Computed values

iron(II) molybdate (Cmcm) (lattice parameters set to CuMoO4 values) was studied in r²SCAN, where its total magnetic moment per atom equals 0.67 μB/atom.
Within OFR2, BaSrFe2O6 (P4/mmm) (+6.75% [001]/[100] shear strain) is found to have a total magnetic moment per atom of 0.73 μB/atom.
Within PBEsol+SOC, Na2HgMnCl6 (R3) is found to have a total magnetic moment per atom of 0.50 μB/atom.
YFe4Cu3O12 (Im-3) (moments aligned in the same direction) was studied in HSE03, where its total magnetic moment per atom equals 0.20 μB/atom.